DFT results

| formula | theory | remark | result |
|---|---|---|---|
| one Ni atom on a free-standing GaS monolayer missing one S atom from its upper face | r2SCAN+rVV10 | not checked against measurements; a trap on the path costs more to leave; from below, a trap on the path costs more to leave | crossing barrier from the upper face to the lower face, with the landed adatom as initial state 1.72 eV; E_b(bottom→top) through the sheet, referenced to the landing site 0.46 eV |
| one F atom on free-standing graphene with a six-atom hole (one ring) whose 6 rim atoms each carry one H | RPBE-D3(0) on r2SCAN+rVV10 geometries | r2SCAN+rVV10 missed the one such barrier measured; the top is no saddle, but the path's highest minimum; only between two bound sites, not for getting free; partly strain, at r2SCAN+rVV10's lattice constant | barrier height for translocation through the sheet starting from where it lands 0.00 eV |
| one K atom on free-standing graphene with a six-atom hole (one ring) whose 6 rim atoms each carry one F | RPBE on r2SCAN+rVV10 geometries | not checked against measurements | cross-layer diffusion barrier starting at the landing site 1.96 eV |
| one Mo adatom on freestanding intact graphene with the in-plane lattice expanded by 4% biaxially | rev-vdW-DF2 on r2SCAN+rVV10 geometries | not checked against measurements; assumes that the spin changes freely | cross-layer diffusion barrier starting at the landing site 4.26 eV |
| 1H-MoS₂ monolayer, free-standing, with one top-side S point vacancy and one Na atom | r2SCAN+rVV10 | not checked against measurements | crossing barrier from the upper face to the lower face, with the landed adatom as initial state 7.70 eV; E_b(bottom→top) through the sheet, referenced to the landing site 7.42 eV |
| Na adatom on suspended graphene with a double vacancy in which 4 of the edge carbons are substituted by O | r2SCAN+rVV10 | not checked against measurements | cross-layer diffusion barrier starting at the landing site 0.97 eV |
| Cr on free-standing pristine 1L h-BN under +4% biaxial strain (tensile) | rev-vdW-DF2 on r2SCAN+rVV10 geometries | not checked against measurements; assumes that the spin changes freely | cross-layer diffusion barrier starting at the landing site 4.48 eV |
| one Ru atom on free-standing monolayer 1H-MoS₂ with O substituting both S atoms of one column | HSE06+rVV10 on r2SCAN+rVV10 geometries | not checked against measurements; assumes that the spin changes freely | cross-layer diffusion barrier starting at the landing site 2.40 eV |
| isolated Ru atom on a suspended pristine 1T-TiS₂ monolayer | HSE06+rVV10 on r2SCAN+rVV10 geometries | not checked against measurements; assumes that the spin changes freely | cross-layer diffusion barrier starting at the landing site 1.64 eV; penetration barrier through the sheet from the most stable site 1.72 eV |
| isolated K atom on a suspended pristine 1T-SnS₂ monolayer | rev-vdW-DF2 on r2SCAN+rVV10 geometries | not checked against measurements; may not be converged | cross-layer diffusion barrier starting at the landing site 4.50 eV |
| Rh on free-standing pristine 1L h-BN under +4% biaxial strain (tensile) | RPBE on r2SCAN+rVV10 geometries | not checked against measurements | cross-layer diffusion barrier starting at the landing site 5.10 eV |
| Ti single atom + V_S(top) + V_S(bottom), same column, in free-standing 1H-NbS₂ monolayer | RPBE on rev-vdW-DF2 geometries | not checked against measurements; a trap on the path costs more to leave | cross-layer diffusion barrier starting at the landing site 1.67 eV |
| single lithium atom on free-standing graphene with a C monovacancy under a 4% biaxial tensile strain | RPBE on r2SCAN+rVV10 geometries | not checked against measurements | cross-layer diffusion barrier starting at the landing site 1.81 eV |
| single Zn atom on freestanding 1T-PtSe₂ monolayer with one Se vacancy in the top Se layer | RPBE on r2SCAN+rVV10 geometries | not checked against measurements; assumes that the spin changes freely | crossing barrier from the upper face to the lower face, with the landed adatom as initial state 1.19 eV; E_b(bottom→top) through the sheet, referenced to the landing site 0.69 eV |
| one Ir atom on free-standing pristine monolayer 1H-MoSe2 | HSE06+rVV10 on r2SCAN+rVV10 geometries | not checked against measurements | cross-layer diffusion barrier starting at the landing site 0.76 eV; penetration barrier through the sheet from the most stable site 0.82 eV |
| one Zn atom on a free-standing h-BN monolayer with a four-atom vacancy (one N atom plus its three nearest neighbors removed) | r2SCAN+rVV10 | not checked against measurements; the atom falls into the opening, which then holds it; leaving the opening costs more | cross-layer diffusion barrier starting at the landing site 0.00 eV |